Calculated properties

| Compound | Space group | System | Theory | Result |
|---|---|---|---|---|
| zinc tin fluoride ZnSnF<sub>6</sub> | #148 | (10-10) surface, 6.0 Å film | sX-LDA | calculated lowest direct bandgap 4.739 eV |
| Hf5Si3 | P63/mcm | Au substituting for Hf (8-fold site), 1 in 20 | r2SCAN+SOC | electronic density of states near the Fermi level (within about 0.4 eV) 0.500 states/eV per atom |
| intermetallic NbIr<sub>2</sub> | #141 | (001) surface, 12.0 Å film | PBEsol | specific surface energy 3.18 J/m2 |
| Ba6PN2 | C2/m | - | r2SCAN | cell volume per atom 40.4 A^3/atom |
| GaB<sub>2</sub>As<sub>2</sub>Sb | #8 | neutral F interstitial (F<sub>i</sub>), 30-atom cell, from the pure elements | PET-MAD-S 1.6 (machine-learned potential) | formation energy E<sub>f</sub> -1.94 eV |
| tantalum oxide Ta<sub>2</sub>O<sub>5</sub> | #65 | Nb dopant on a Ta site (NbTa), 1 in 8 | PBEsol | energy of substitution 0.55 eV |
| Sc2VC2 | C2/c | (010) surface, 14.5 Å film | PET-MAD-S 1.6 (machine-learned potential) | specific surface energy 2.21 J/m2 |
| Ga<sub>7</sub>N<sub>3</sub>Sb<sub>3</sub>As | #1 | - | HSE06 | calculated band gap 0.59 eV |